First-principles data

crystal	space group	case	theory	remark	result
Mg$_{2}$CoGa$_{3}$	Cmcm, #63	-	r²SCAN	the magnetic order is undecided	magnetization M 0.1 Bohr magnetons per atom
Li$_{8}$Pb$_{3}$	R-3m, #166	(0001) surface plane	r²SCAN	on the second side of (0001), next to Li and Pb	ΔE‡_diss from H$_{2}$(g) (r²SCAN) 0.81 eV; E$_{a}$(H$_{2}$* dissociation, r2SCAN) 0.87 eV; transition-state energy E$_{TS}$ for dissociative adsorption of H$_{2}$ (r²SCAN) 0.81 eV; r2SCAN energy of H$_{2}$ fragments coadsorbed on neighboring sites 0.43 eV
Sr2GeN2	P42/mbc	no spin	r²SCAN	-	density 4.91 g/cm^3; atomization energy per atom 4.23 eV/atom; DOS at the Fermi level 0.032 per eV per atom
ZnAlON	Pca21	-	r2SCAN+rVV10	-	shear modulus 81 GPa; modulus of elasticity in tension 211 GPa